Simulation summary

| formula | symmetry | case | method | mean distance from the Rb site to its first shell of neighbours [Å] |
|---|---|---|---|---|
| Rb₂AuCuO₄ | Amm2 | using the Cs₂AuCuO₄ cell parameters | PBEsol | 3.170 |